First-principles data

Tb3AlS6 (Cmc21), temperature: 300 / HSE06 / lattice thermal conductivity in its best direction at 300 K by the Boltzmann equation in HSE06 3.53 W/(m K) / mean lattice thermal conductivity with one isotope of each element at 300 K by the Boltzmann equation in HSE06 3.06 W/(m K) / share of the heat-carrying phonons' scattering that is by four-phonon collisions at 300 K by the Boltzmann equation in HSE06 5.3 % / free path beyond which half of the heat is carried at 300 K by the Boltzmann equation in HSE06 65.4 nm / lattice thermal conductivity along a at 300 K by the Boltzmann equation in HSE06 3.24 W/(m K) / lattice thermal conductivity along b at 300 K by the Boltzmann equation in HSE06 2.38 W/(m K)